First-principles data

| formula | symmetry | functional | remark | result |
|---|---|---|---|---|
| LaPt₂Zn | R-3m, rhombohedral | DFT (r2SCAN) | - | number of electrons in occupied 3d states per Zn atom 10; normalized first moment of the occupied Zn 3d projected density of states about EF -7.28 eV |
| Ca3Au4P2 | C2/m | DFT (r2SCAN) | - | interband ε2 averaged over 800–2500 nm 4.3 |
| C15H10BrClO2S | P-1 | r2SCAN+rVV10 | - | ⟨V_Bader⟩(C) 10.5 Å^3; ⟨V_Bader⟩(H) 6.6 Å^3; ⟨V_Bader⟩(O) 16.6 Å^3; ⟨V_Bader⟩(S) 15.6 Å^3; ⟨V_Bader⟩(Br) 34.8 Å^3; ⟨V_Bader⟩(Cl) 31.2 Å^3 |
| MnRhSi | Pnma, orthorhombic | DFT (r2SCAN) | - | K0 155 GPa |
| SrMgZrPt₂ | I-4m2, tetragonal | DFT (r2SCAN) | - | dip position in the reflection spectrum 470 nm; R at the reflectance dip 37 % |
| K₆U₅V₂O₂₃ | P2₁/c, monoclinic | hybrid DFT (HSE06) | - | theoretical minimum direct band gap 3.78 eV; theoretical electronic band gap Eg with SOC included 3.41 eV |
| Pt₆Cu₅Ga | Immm, orthorhombic | DFT (r2SCAN) | - | reflectivity (450 nm) 54 %; reflectivity (550 nm) 55 %; reflectivity (633 nm) 58 %; reflectivity (650 nm) 60 % |
| CrHfF₆ | I4/mmm, tetragonal | hybrid DFT (HSE06) | - | theoretical E_gap 3.89 eV |
| Na4Ac3NpS8 | R-3m | r2SCAN+rVV10 shifted to the HSE06 gap | - | theoretical onset energy in excess of the band gap Eg 0.13 eV; direct absorption edge (α = 10 μm⁻¹) 3.00 eV; 589 nm absorption coefficient due to k-conserving transitions 0.00 per μm; ideal PCE at 0.5 μm absorber thickness (direct transitions only) 15.5 % |
| CaMgRh₄ | F-43m, cubic | DFT (r2SCAN) | - | K0 150 GPa |
| Zr₂CuAl | P4/mmm, tetragonal | DFT (r2SCAN) | metallic, and in good metals electrons carry most of the heat | K/μ 2.30; longitudinal wave velocity 5.38 km/s; transverse acoustic velocity 2.82 km/s; Debye velocity 3.16 km/s; Debye temperature TD 358 K; κph,min 0.89 W/m-K |
| La₂Ni₃PtSn₄ | P-4m2, tetragonal | DFT (r2SCAN) | - | reflectivity (450 nm) 40 %; reflectivity (550 nm) 45 %; reflectivity (633 nm) 51 %; reflectivity (650 nm) 51 % |